Computed values

We ran PBE0-D3(BJ)//ωB97X-D3(BJ) on the gas-phase dissociative ionization e⁻ + Mg(SiMe3)Cl → Mg(SiMe3) + Cl⁺ + 2 e⁻ (remark: not checked against measurements) and found that its reaction threshold energy from thermochemistry at 0 K is 17.72 eV.